DFT results

crystal; space group; method; K0 [GPa]
Ca₉ReO₉; P4/nmm, #129; DFT (r2SCAN); 120
NaLaBiScO₆; Pc, #7; DFT (r2SCAN); 135
ZrNb₂N₃; P6₃/mmc, #194; DFT (r2SCAN); 303
Sc3GeN3; P21/m; DFT (r2SCAN); 122
Y₃BiO₆; R3̄, #148; DFT (r2SCAN); 113
CaY₅Si₆Te₁₈; P1, #1; r2SCAN+rVV10; 25
pyrochlore Y₂V₂O₇; -; DFT (r2SCAN); 211
Na₂LuBiTe₄; P2/c, #13; r2SCAN+rVV10; 34
Na₂Mn₃O₇; P1̄, #2; r2SCAN+U; 92
Zr₂MoMnGe₂; P4̄m2, #115; DFT (r2SCAN); 147
ScHfN; R3m; DFT (r2SCAN); 146
Ho₂Ni₂Pb; Cmmm, #65; DFT (r2SCAN); 85